DFT results

Within HISS, Si-site Ag in α-quartz silicon(IV) oxide (space group No. 154) (overall spin moment 2 μB when the defect charge is +1, 1 μB when it is 0) (remark: the same atoms are lower as another defect; such values missed their lab check) is found to have a Franck–Condon relaxation energy in charge state +1 after a vertical transition from charge state 0 of 1.26 eV, a Huang-Rhys parameter for charge state +1, from the relaxed geometry of charge state 0 of 49, an effective mode energy in charge state +1, one-dimensional +1/0 configuration coordinate of 20 meV, a Franck–Condon relaxation energy in charge state 0 after a vertical transition from charge state +1 of 1.13 eV, a Huang-Rhys parameter for charge state 0, from the relaxed geometry of charge state +1 of 32 and an effective mode energy in charge state 0, one-dimensional +1/0 configuration coordinate of 27 meV. The Al-Be pair (Al_Ga–Be_Ga) in gallium mononitride (GaN) (overall spin moment 1 μB when the defect charge is 0, 0 μB when it is -1) was studied in HSE06 (remark: from an extrapolated curve; such values missed their lab check), where its Franck–Condon relaxation energy in charge state 0 after a vertical transition from charge state -1 equals 0.92 eV and its Huang-Rhys parameter for charge state 0, from the relaxed geometry of charge state -1 equals 23. Within r2SCAN, Ca on Hf's site next to interstitial H in monoclinic HfO2 (space group P21/c) (net spin 1 μB at charge +2 and 0 μB at charge +1) (remark: the same atoms are lower as another defect; one charge would lose its carrier to a band; from an extrapolated curve; such values missed their lab check) is found to have a Franck–Condon relaxation energy in charge state +2 after a vertical transition from charge state +1 of 0.84 eV and a Huang-Rhys parameter for charge state +2, from the relaxed geometry of charge state +1 of 28. Within HISS, Zr-site Ir in baddeleyite (zirconium(IV) oxide) (overall spin moment 0 μB when the defect charge is -1, 1 μB when it is -2) (remark: a lower electronic state was found; one charge is never the lowest (negative U); from an extrapolated curve; such values missed their lab check) is found to have a Franck–Condon relaxation energy in charge state -2 after a vertical transition from charge state -1 of 1.97 eV.